Computed values

Q: What does HSE06 + spin-orbit coupling give for electrons in GaAl3N4 (space group Cm)?
A: The (S²σ/τ)_max at T = 300 K is 2.2 ×10¹⁰ W/(m K² s), the (S²σ/τ)_max at T = 600 K is 6.1 ×10¹⁰ W/(m K² s) and the (S²σ/τ)_max at T = 900 K is 11 ×10¹⁰ W/(m K² s).